compound & symmetry & case & theory & result \\
\hline
monoclinic Al3As3GaSb & #8 & -1% biaxial strain in the (100) plane & DD-RSH-CAM & theoretical band gap 1.54 eV \\
hexagonal CuNi2Ru & #187 & +1% biaxial strain in the (11-20) plane & HSE03 & volume 11.9 Å³/atom \\